First-principles data

DFT-r2SCAN run on Cu2FeInS4 [I-42m] finished: hole effective mass in the ab plane = 2.1 mₑ, hole effective mass along the c axis = 1.1 mₑ
r²SCAN+rVV10 run on Rb3GdI6 [C2] finished: valence-band hole effective mass at an angle of 18° to the reciprocal axis c* = 2.4 mₑ, b-axis hole effective mass = 7.6 mₑ, hole effective mass at 18° from the a axis = 8.7 mₑ
DFT-r2SCAN run on LiAgZn2F6 [C2/c] finished: mh at 4° to [001] = 38 mₑ
r²SCAN+rVV10 run on Rb3P2Br9 [P-3m1] finished: hole effective mass in the ab plane = 2.2 mₑ, hole effective mass along the c axis = 0.39 mₑ
r²SCAN+rVV10 run on Rb2SrBe2H8 [R-3m] finished: hole effective mass in the ab plane = 3.9 mₑ, hole effective mass along the c axis = 2.2 mₑ
r²SCAN+U run on Li4MnPdO6 [C2] finished: b-axis hole effective mass = 2.9 mₑ, hole effective mass perpendicular to the ab plane = 3.3 mₑ, effective mass of holes in the a direction = 4.8 mₑ
DFT-r2SCAN run on CdHf2TeO8 [Cmmm] finished: b-axis hole effective mass = 0.55 mₑ, hole effective mass along the c axis = 1.0 mₑ, effective mass of holes in the a direction = 16 mₑ
DFT-r2SCAN run on In4Sn3O12 [P1] finished: hole effective mass at 12° from the b axis = 14 mₑ, hole effective mass at 4° from the normal to the bc plane = 21 mₑ, mh at 5° to [001] = 30 mₑ
r²SCAN+rVV10 run on C12H11NO2S2 [P-1] finished: hole effective mass at 6° from [11−1] = 3.6 mₑ, hole effective mass at 25° from [101] = 19 mₑ
r²SCAN+rVV10 run on Sr3SiH2 [Cmcm] finished: effective mass of holes in the a direction = 0.58 mₑ, b-axis hole effective mass = 2.1 mₑ, hole effective mass along the c axis = 3.9 mₑ
DFT-r2SCAN run on RbCO2N4 [C2/c] finished: b-axis hole effective mass = 16 mₑ, effective hole mass mh along the reciprocal axis a* = 16 mₑ, hole effective mass along the c axis = 48 mₑ
r²SCAN+rVV10 run on CuScSnTe3 [Pnma] finished: b-axis hole effective mass = 0.27 mₑ, hole effective mass along the c axis = 0.80 mₑ, effective mass of holes in the a direction = 0.91 mₑ
DFT-r2SCAN run on MgGeB2O6 [C2/c] finished: hole effective mass at 12° from the a axis = 1.7 mₑ, b-axis hole effective mass = 2.8 mₑ, valence-band hole effective mass at an angle of 12° to the reciprocal axis c* = 6.2 mₑ
r²SCAN+U run on SrHgNiF6 [P-31c] finished: hole effective mass in the ab plane = 36 mₑ
r²SCAN+U run on Na3Ga3VO8 [C2/m] finished: effective mass of holes in the a direction = 9.4 mₑ, b-axis hole effective mass = 18 mₑ
r²SCAN+rVV10 run on YVS4 [P-1] finished: hole effective mass at 11° from [10−1] = 1.5 mₑ, hole effective mass at 18° from [101] = 2.4 mₑ, hole effective mass at 16° from the normal to the ac plane = 3.5 mₑ
r²SCAN+rVV10 run on Cs2SnO2 [P212121] finished: effective mass of holes in the a direction = 1.2 mₑ, hole effective mass along the c axis = 1.9 mₑ, b-axis hole effective mass = 2.0 mₑ
r²SCAN+rVV10 run on C6H5N3 [P21/m] finished: effective mass of holes in the a direction = 3.8 mₑ, b-axis hole effective mass = 15 mₑ, hole effective mass perpendicular to the ab plane = 16 mₑ
DFT-r2SCAN run on Yb(CO3)(OH) [P212121] finished: effective mass of holes in the a direction = 5.7 mₑ, b-axis hole effective mass = 27 mₑ, hole effective mass along the c axis = 27 mₑ
r²SCAN+rVV10 run on RbGdZnS3 [Cmcm] finished: effective mass of holes in the a direction = 0.40 mₑ, b-axis hole effective mass = 4.3 mₑ, hole effective mass along the c axis = 5.6 mₑ
DFT-r2SCAN run on MnSiPO [Pmc21] finished: effective mass of holes in the a direction = 0.38 mₑ, hole effective mass along the c axis = 4.1 mₑ, b-axis hole effective mass = 4.5 mₑ
DFT-r2SCAN run on Ca8P5H [I-4] finished: hole effective mass in the ab plane = 0.91 mₑ, hole effective mass along the c axis = 1.2 mₑ
r²SCAN+rVV10 run on Bi3InSe6 [R3m] finished: hole effective mass in the ab plane = 0.61 mₑ, hole effective mass along the c axis = 0.56 mₑ
DFT-r2SCAN run on Ba2GaTaO6 [R-3m] finished: hole effective mass in the ab plane = 3.3 mₑ, hole effective mass along the c axis = 5.8 mₑ